- La2Ir4CuSi3 (lanthanum iridium copper silicide) [P-4m2], neutral V_{Ir} center (site 2 of 3), 30-atom supercell, elemental reference states: MS-B86bl (remark: doubtful: it includes the strain energy of another functional's geometry) energy of formation 2.59 eV
- Pt2CuAl intermetallic [P4/mmm], neutral Al_{Pt} center, 32-atom supercell, elemental reference states: DFT (PBEsol) energy of formation 0.69 eV
- ordered Hf0.2Ti0.8C [C2/m], neutral V_{C} center (next to 2 Hf and 4 Ti), 30-atom supercell, elemental reference states: PET-OMat-S (machine-learned potential) energy of formation 0.52 eV
- HfPtPd2Te8 (hafnium platinum palladium telluride) [P3m1], neutral Te_{i} center, 36-atom supercell, elemental reference states: r2SCAN-L (remark: doubtful: it includes the strain energy of another functional's geometry) energy of formation 1.13 eV